Computed values

| compound | space group | case | method | remark | result |
|---|---|---|---|---|---|
| Sn3Si4Ge7 | I-4m2 | neutral Ge-on-Si antisite (site 2 of 2), 28-atom cell, from the pure elements | DFT-PBE | doubtful | E_form -0.11 eV |
| 4H hexagonal Ag | - | - | SCC-DFTB (tight binding) | - | average DOS within approximately ±0.2 eV of the Fermi level 0.346 states/eV per atom; average vF 11.29 10⁵ m/s |
| CoFe | - | (001) thin film, about 8 Å thick ({110} on the underlying cubic axes) | DFT (LDA) | - | net magnetization 2.15 μB/atom |
| TaNbSi2C4 | P3m1 | B substituting for Si (site 1 of 2), 1 in 8 | r²SCAN+SOC | - | average DOS within approximately ±0.4 eV of the Fermi level 0.324 states/eV per atom |